Calculated properties

rhombohedral KBiSSe [R3m], R3m order with 33% unlike pairs
functional: hybrid DFT (HSE06)
calculated VBM–CBM gap: 1.9 eV

V7Pd [I4/mmm]
functional: DFT (r2SCAN)
a: 4.229 Å
c lattice constant: 11.98 Å
volumetric mass density: 7.173 g/cm3
average nearest-neighbor distance ⟨d<sub>NN</sub>⟩: 2.551 Å

monoclinic Na<sub>2</sub>AlNiO<sub>4</sub> [P2/m]
functional: MACE-MPA-0 (machine-learned potential)
remark: not the ground state
modulus of rigidity (Hill average): 65.52 GPa
Hill-averaged Young's modulus: 162.6 GPa
largest normal-mode wavenumber at the simulation cell's Brillouin-zone center: 545.5 cm⁻¹
Poisson's ratio (Voigt–Reuss–Hill average): 0.241
speed of sound (longitudinal, polycrystalline): 6.901 km/s
polycrystalline transverse sound velocity: 4.030 km/s

rhombohedral TiMnO<sub>3</sub> [R3c], -2.4% biaxial strain in the (0001) plane, other dimensions held
functional: DFT (r2SCAN)
average nearest-neighbor distance ⟨d<sub>NN</sub>⟩: 1.897 Å
shortest bond length from Mn to its first coordination sphere: 2.039 Å
distance from Mn to its farthest first-shell neighbor: 2.206 Å

orthorhombic Pd<sub>2</sub>CoNi<sub>4</sub> [Imm2]
functional: DFT (r2SCAN)
magnetic moment per atom: 0.8 μB per atom

rhombohedral Hf<sub>2</sub>VS<sub>6</sub> [R-3], -3% biaxial strain in the (0001) plane
functional: rev-vdW-DF2
ε<sub>zz</sub> (z normal to the (0001) plane): 1.512 %

Ba8Cd3Cu3Zn2 [P1]
functional: optPBE-vdW
remark: doubtful: it includes the strain energy of another functional's geometry
ΔE<sub>f</sub>: -0.2 eV atom⁻¹

cubic Li<sub>2</sub>MgSn [F-43m]
functional: hybrid DFT (HSE06)
ΔE<sub>f</sub>: -0.4 eV atom⁻¹

Ti3Al [P63/mmc], +1.8% shear strain between [1-100] and [0001]
functional: SCAN+rVV10
ΔE vs. the undeformed cell: 1.363 meV per atom
stress in shear: 1.371 GPa

trigonal BaScRhO<sub>6</sub> [P-31c]
functional: hybrid DFT (HSE06)
calculated VBM–CBM gap: 0.0 eV

trigonal Mg<sub>2</sub>Y<sub>3</sub>Al [P-3m1]
functional: DFT (r2SCAN)
volumetric mass density: 3.650 g/cm3
average nearest-neighbor distance ⟨d<sub>NN</sub>⟩: 3.207 Å
a: 5.273 Å
c lattice constant: 6.468 Å
average Al-site bond length (8 nearest neighbors): 3.216 Å

trigonal SrFe<sub>2</sub>Se<sub>6</sub> [P-31m], at 1.5 GPa
functional: DFT (LDA)
remark: doubtful: the cells may differ in a second way, such as a distortion that only some of them made, so their differences needn't come from the stated change
magnetic moment per atom: 0.1 μB per atom

tetragonal Nb<sub>3</sub>W<sub>4</sub>Mo [I4/mmm], I4/mmm order with 50% unlike pairs
functional: PET-OMat-S (machine-learned potential)
modulus of rigidity (Hill average): 78.75 GPa
Hill-averaged Young's modulus: 213.0 GPa
largest normal-mode wavenumber at the simulation cell's Brillouin-zone center: 264.9 cm⁻¹
relative energy vs. P4/mmm ordering: -0.780 meV per atom
Poisson's ratio (Voigt–Reuss–Hill average): 0.352
speed of sound (longitudinal, polycrystalline): 5.019 km/s

rhombohedral NiCu<sub>6</sub> [R-3]
functional: DFT (r2SCAN)
volume: 11 Å^3/atom

cubic K<sub>2</sub>ZrTaN<sub>6</sub> [Fm-3m]
functional: hybrid DFT (HSE06)
electronic DOS in a window of about ±0.2 eV centered on the Fermi energy: 1.015 states/eV per atom
elastic stiffness c11: 299.4 GPa
elastic stiffness c12: 51.86 GPa
elastic stiffness c44: -135.1 GPa

monoclinic Ba<sub>2</sub>HfZrSb<sub>4</sub> [P2/m]
functional: DFT (r2SCAN)
volumetric mass density: 6.589 g/cm3
average nearest-neighbor distance ⟨d<sub>NN</sub>⟩: 3.087 Å
a: 7.573 Å
cell parameter along the b axis: 4.368 Å
c lattice constant: 8.252 Å
β angle of the conventional unit cell: 107.8 °